KVO2(SeO4)·H2O (space group P21/c) was studied in r2SCAN meta-GGA, where its formation energy equals -1.54 eV per atom.
Within r2SCAN meta-GGA, Cu2ZnZrS4 (space group I-42m) is found to have a formation energy of -0.95 eV per atom.